[PBEsol on HSE06 geometries] alpha-alumina (space group R-3c), point defect Hf(Al), charge 0, spin 1/2, about C3 symmetry, nucleus: Al with 6 O at 1.85 to 1.99 Å, 5.02 Å from the atom with the most spin, mean of 3 alike (remark: the isotropic part lacks core polarization): ²⁷Al isotropic hyperfine coupling constant = 14.6 MHz, axial part b of the aluminum-27 hyperfine interaction (A∥ = A_iso + 2b) = 0.36 MHz
[HSE06] AlN (aluminum nitride), V(Al)–C(N), charge -1, spin 1/2, about Cs symmetry, nucleus: Al with 4 N at 1.86 to 1.89 Å, 1.89 Å from the atom with the most spin (remark: this charge is never the stable one; the isotropic part lacks core polarization): ²⁷Al isotropic hyperfine coupling constant = -24.6 MHz, axial part b of the aluminum-27 hyperfine interaction (A∥ = A_iso + 2b) = 1.15 MHz